TaVNb₂O₁₀ (Cm); r²SCAN (remark: doubtful: the cell and its end members may not have kept one structure); energy of mixing ΔE_mix (reference states: TaNbO₅ and VNbO₅, both in space group C2/m): 19.50 meV/atom